DFT results

SOGGA11 run on tetragonal ordered Al0.5In0.5N in P-4m2, uniaxially strained by +3% along [100] (remark: doubtful) finished: static dielectric constant = 11.1
DFT (PBEsol) run on Sr3Ga2O6 in I4/mmm finished: static dielectric constant = 17.4
r2SCAN meta-GGA run on triclinic AgPbAsO4 in P-1 finished: static dielectric constant = 15.3
DFT (PBEsol) run on rhombohedral SnPbHf2O6 in R3m finished: static dielectric constant = 32.6
DFT (PBEsol) run on orthorhombic ordered SrSe0.25Te0.75 in Cmmm finished: static dielectric constant = 11.9
DFT (PBEsol) run on GaAl4BP6 in Cm (remark: doubtful) finished: static dielectric constant = 11.5
DFT (PBEsol) run on SrLi2GeS2Se2 in C2, +2% biaxial strain in the (001) plane, other dimensions held finished: static dielectric constant = 11.2
r2SCAN meta-GGA run on monoclinic K2Li2Cd2Se3S in C2 finished: static dielectric constant = 12.2
AM05 run on tetragonal BeO in P42/mnm, biaxial ε_∥ = +4.5%, (110) plane finished: static dielectric constant = 7.8 [experimental value: unstrained BeO (P63mc): static permittivity = 6.6 (at 10 GHz)]
r2SCAN meta-GGA run on Li2RaSiSe4 in I-42m finished: static dielectric constant = 8.9
DFT (PBEsol) run on monoclinic NaHClBr in Cm, biaxial ε_∥ = +1.5%, (100) plane finished: static dielectric constant = 7.8
DFT (PBEsol) run on tetragonal AgGaSnSe4 in I-4 (remark: doubtful) finished: static dielectric constant = 12.7
DFT (PBEsol) run on rhombohedral Mg2GaBiO6 in R3, -4.5% (10-10) biaxial strain, out-of-plane dimension fixed finished: static dielectric constant = 11.8
DFT (PBEsol) run on monoclinic Sr2SiGeO6 in P21 finished: static dielectric constant = 11.0
DFT (PBEsol) run on Ca6ZrSe8 in Fm-3m, at 4 GPa finished: static dielectric constant = 13.0
r2SCAN meta-GGA run on cubic CsRbNaAlH6 in F-43m finished: static dielectric constant = 8.3
DFT (PBEsol) run on Ca3MoO6 in R3 finished: static dielectric constant = 17.9
DFT (PBEsol) run on SiGeO4 in P1, -0.5% biaxial strain in the (100) plane finished: static dielectric constant = 5.6
r2SCAN+D4 run on orthorhombic RbO2Cl in Cmcm finished: static dielectric constant = 5.4
DFT (PBEsol) run on monoclinic Ba4Se2BrCl3 in Cm, lattice parameters set to Sr4Se2BrCl3 values finished: static dielectric constant = 8.5
DFT (PBEsol) run on orthorhombic Y2O3 in Pbcn, at a pressure of 20 GPa finished: static dielectric constant = 17.7 [experimental value: Y2O3 (Ia-3): static permittivity = 15 (gate dielectric)]
DFT (PBEsol) run on tetragonal CsCl2 in I4/mmm, -1.5% [100] uniaxial strain, lateral dimensions fixed finished: static dielectric constant = 9.3
r2SCAN meta-GGA run on Li2ClI in I-42d, +3% biaxial strain in the (001) plane, other dimensions held finished: static dielectric constant = 5.4
r2SCAN+D3(BJ) run on orthorhombic BaHN in Pnma finished: static dielectric constant = 20.4